Calculated properties

vdW-DF-cx run on Nb2W2Ge3Si5 [Pmm2], Bi on the Ge site (Bi(Ge)) (site 2 of 3), 1/6 substitution finished: N(E) within ~0.4 eV of EF = 0.284 states/eV per atom
N12 run on TaW2B4 [Immm], neutral H interstitial, 35-atom cell finished: N(E) within ~0.4 eV of EF = 0.332 states/eV per atom
MS1 run on La5Ge2Te [Fmmm] finished: N(E) within ~0.4 eV of EF = 1.069 states/eV per atom
GGA-PBEsol run on Ti4C3N [Pm-3m], P on the N site (P(N)), 1/4 substitution finished: N(E) within ~0.4 eV of EF = 0.268 states/eV per atom